amorphous Ga2O3, Ga atom (bonded to 4 O at 1.82 to 1.91 Å), defect-free, quenched sample 8 by LAK on r²SCAN geometries (remark: such values missed their lab check; a learned potential made the glass) -> ⁷¹Ga QCC (C_Q) 25.5 MHz
amorphous Ga-Zn oxide (Ga:Zn = 5:1), Ga atom (bonded to 4 O; 3.94 Å from the defect) at an O vacancy (charge +2; the missing O was bonded to 3 Ga; nearest metals Ga at 1.6 Å, Ga at 2.2 Å, Ga at 2.6 Å, Ga at 3.3 Å and Ga at 3.4 Å) by r2SCAN meta-GGA (remark: such values missed their lab check; a learned potential made the glass; includes a lasting rearrangement of the glass) -> ⁷¹Ga QCC (C_Q) 12.0 MHz, quadrupolar asymmetry 0.65
amorphous In-Ga-Zn oxide (In:Ga:Zn = 3:2:1), Ga atom (bonded to 4 O; 3.90 Å from the defect) at an O vacancy (charge +2; the missing O was bonded to 2 In, 1 Ga and 1 Zn; nearest metals In at 2.3 Å, In at 2.3 Å, Ga at 2.3 Å, Zn at 2.4 Å and Ga at 3.6 Å) by LAK on r²SCAN geometries (remark: such values missed their lab check; a learned potential made the glass; includes a lasting rearrangement of the glass) -> ⁷¹Ga QCC (C_Q) 19.5 MHz
amorphous In-Ga-Zn oxide (In:Ga:Zn = 1:4:1), Ga atom (bonded to 4 O; 3.79 Å from the defect) at an O vacancy (charge 0; the missing O was bonded to 1 Ga and 2 Zn; nearest metals Zn at 1.5 Å, Ga at 1.7 Å, Zn at 1.9 Å, Ga at 3.2 Å and In at 3.6 Å) by r2SCAN meta-GGA (remark: such values missed their lab check; a learned potential made the glass; includes a lasting rearrangement of the glass) -> ⁷¹Ga QCC (C_Q) 10.0 MHz, quadrupolar asymmetry 0.66
amorphous In-Ga oxide (In:Ga = 1:5), Ga atom (bonded to 5 O; to 4 O without the defect; 3.12 Å from the defect) at an O vacancy (charge +2; the missing O was bonded to 3 Ga; nearest metals Ga at 1.6 Å, Ga at 2.4 Å, Ga at 3.1 Å, In at 3.3 Å and Ga at 3.6 Å) by LAK on r²SCAN geometries (remark: such values missed their lab check; a learned potential made the glass; includes a lasting rearrangement of the glass) -> ⁷¹Ga QCC (C_Q) -25.3 MHz
amorphous In-Ga-Zn-O (In:Ga:Zn = 1:2:1), Ga atom (bonded to 5 O; 3.86 Å from the defect) at an O vacancy (charge +2; the missing O was bonded to 1 In and 2 Zn; nearest metals Zn at 2.0 Å, In at 2.0 Å, Zn at 2.1 Å, Ga at 3.5 Å and In at 3.7 Å) by HSE06 on r²SCAN geometries (remark: such values missed their lab check; a learned potential made the glass; includes a lasting rearrangement of the glass) -> ⁷¹Ga QCC (C_Q) 20.5 MHz
amorphous gallium zinc oxide with an atomic Ga:Zn ratio of 2:1, Ga atom (bonded to 4 O at 1.83 to 1.88 Å), defect-free quenched configuration #7 by LAK on r²SCAN geometries (remark: such values missed their lab check; a learned potential made the glass) -> ⁷¹Ga QCC (C_Q) 11.2 MHz
amorphous In-Ga-Zn-O (In:Ga:Zn = 2:1:3), Ga atom (bonded to 4 O; 3.87 Å from the defect) at interstitial H (charge -1; as H on metal; nearest metals Zn at 1.9 Å, In at 1.9 Å, Zn at 2.1 Å, Zn at 2.2 Å and In at 3.4 Å) by r2SCAN meta-GGA (remark: such values missed their lab check; a learned potential made the glass; usually not the lowest form at this charge; includes a lasting rearrangement of the glass) -> ⁷¹Ga QCC (C_Q) 16.3 MHz, quadrupolar asymmetry 0.72
amorphous In-Ga oxide (In:Ga = 1:2), Ga atom (bonded to 4 O; 2.51 Å from the defect) at interstitial H (charge -1; as a hydroxyl; nearest metals Ga at 2.5 Å, In at 2.7 Å, Ga at 2.8 Å, Ga at 3.0 Å and In at 3.1 Å) by HSE06 on r²SCAN geometries (remark: such values missed their lab check; a learned potential made the glass; metals trap two of the electrons, and in HSE06 such forms are almost never as stable as charge +1; the sign means little, as η is near 1) -> ⁷¹Ga QCC (C_Q) -8.4 MHz
amorphous In-Ga oxide (In:Ga = 1:1), Ga atom (neighbours O at 1.92, 1.94 and 2.05 Å; H at 1.70 Å; nearest metal Ga at 2.54 Å; 1.7 Å from the defect) at an O vacancy holding one H (charge -1; as H on metal; the missing O was bonded to 2 In and 2 Ga; nearest metals Ga at 1.9 Å, In at 2.1 Å, In at 2.2 Å, Ga at 2.3 Å and Ga at 3.6 Å) by HSE06 on r²SCAN geometries (remark: such values missed their lab check; a learned potential made the glass; metals trap two of the electrons, and in HSE06 such forms are almost never as stable as charge +1) -> ⁷¹Ga QCC (C_Q) 19.0 MHz, quadrupolar asymmetry 0.73
amorphous indium gallium oxide with an atomic In:Ga ratio of 2:1, Ga atom (bonded to 4 O; 2.83 Å from the defect) at interstitial H (charge +1; as a hydroxyl; nearest metals Ga at 2.4 Å, In at 2.6 Å, Ga at 2.8 Å, Ga at 2.9 Å and In at 3.0 Å) by HSE06 on r²SCAN geometries (remark: such values missed their lab check; a learned potential made the glass) -> ⁷¹Ga QCC (C_Q) -16.3 MHz
amorphous In-Ga-Zn-O (In:Ga:Zn = 1:3:6), Ga atom (bonded to 4 O; 3.76 Å from the defect) at interstitial H (charge +1; as a hydroxyl; nearest metals Zn at 2.5 Å, Ga at 2.7 Å, In at 2.8 Å, Zn at 3.0 Å and Zn at 3.1 Å) by LAK on r²SCAN geometries (remark: such values missed their lab check; a learned potential made the glass) -> ⁷¹Ga QCC (C_Q) -12.0 MHz
amorphous gallium zinc oxide with an atomic Ga:Zn ratio of 1:1, Ga atom (bonded to 5 O at 1.84 to 2.20 Å), defect-free quenched configuration #6 by r²SCAN with semicore states (remark: such values missed their lab check; a learned potential made the glass) -> ⁷¹Ga QCC (C_Q) 24.2 MHz
amorphous indium gallium oxide with an atomic In:Ga ratio of 3:1, Ga atom (neighbours O at 1.86, 1.87, 1.97 and 2.01 Å; H at 1.69 Å; nearest metal In at 3.19 Å; 1.69 Å from the defect) at an O vacancy holding one H (charge +1; as H on metal; the missing O was bonded to 3 In and 1 Ga; nearest metals Ga at 1.8 Å, In at 2.2 Å, In at 2.3 Å, In at 2.8 Å and Ga at 3.4 Å) by r2SCAN meta-GGA (remark: such values missed their lab check; a learned potential made the glass) -> ⁷¹Ga QCC (C_Q) -17.9 MHz, quadrupolar asymmetry 0.88
low-density a-InGaZnO4 (ρ = 5.53 g/cm³), Ga atom (bonded to 4 O; 3.22 Å from the defect) at an O vacancy with one H 2.7 Å away (charge -1; as H on metal; the missing O was bonded to 2 In and 1 Zn; the metals nearest to the vacant site are Zn at 1.7 Å, In at 1.7 Å, In at 2.3 Å, Zn at 3.2 Å and In at 3.3 Å) by LAK on r²SCAN geometries (remark: such values missed their lab check; a learned potential made the glass; metals trap two of the electrons, and in HSE06 such forms are almost never as stable as charge +1; the sign means little, as η is near 1) -> ⁷¹Ga QCC (C_Q) 16.0 MHz
amorphous In-Ga-Zn oxide (In:Ga:Zn = 2:3:1), Ga atom (bonded to 5 O at 1.83 to 2.22 Å), defect-free, quenched sample 3 by r²SCAN with semicore states (remark: such values missed their lab check; a learned potential made the glass) -> ⁷¹Ga QCC (C_Q) -19.9 MHz